{"formula": "Ba₃Rh₄Ge₄", "sg": "I4̄3m", "case": "neutral V_Ge, Ge-rich", "xc": "r2SCAN", "formation energy [eV]": 1.9}
{"formula": "InGa₂Sb₃", "sg": "Cc", "case": "neutral V_Sb, site 4a at 0.37 0.41 0.11, Sb-rich", "xc": "r2SCAN+rVV10", "formation energy [eV]": 2.6}
{"formula": "Hf₆Rh₇Al₁₆", "sg": "Fm3̄m", "case": "neutral V_Al, site 32f at 0.34 0.34 0.34, Al-rich", "xc": "r2SCAN", "formation energy [eV]": 2.5}
{"formula": "Sr₃Ga₃Ge₂SbO₁₄", "sg": "P321", "case": "neutral V_Sr, Sr-rich", "xc": "r2SCAN", "formation energy [eV]": 11.1}
{"formula": "MgSn(BO3)2", "sg": "R-3", "case": "neutral B vacancy, B-rich", "xc": "r2SCAN", "formation energy [eV]": 10.3}
{"formula": "TiRhAs", "sg": "Pnma", "case": "neutral V_As, As-rich", "xc": "r2SCAN", "formation energy [eV]": 3.3}
{"formula": "SmIr₂Ge₂", "sg": "P4/nmm", "case": "neutral V_Sm, Sm-rich", "xc": "r2SCAN", "formation energy [eV]": 4.7}
{"formula": "C2H6BaN8O4", "sg": "C2/c", "case": "neutral O vacancy, site 8f at 0.01 0.25 0.57, O-rich", "xc": "r2SCAN+rVV10", "formation energy [eV]": 3.6}
{"formula": "Ba₁₁In₆O₃", "sg": "I4/mcm", "case": "neutral V_Ba, site 16i at 0.13 0.13 0.25, Ba-rich", "xc": "r2SCAN", "formation energy [eV]": 1.5}
{"formula": "Zr₄Pt₂N", "sg": "Fd3̄m", "case": "neutral V_Zr, site 48f at 0.44 0.12 0.12, Zr-rich", "xc": "r2SCAN", "formation energy [eV]": 3.6}
{"formula": "SrCuSeF", "sg": "P4/nmm", "case": "neutral V_Cu, Cu-rich", "xc": "r2SCAN", "formation energy [eV]": 0.0}
{"formula": "Zn4V2O9", "sg": "P21", "case": "neutral O vacancy, site 2a at 0.22 0.54 0.23, O-rich", "xc": "r2SCAN", "formation energy [eV]": 3.9}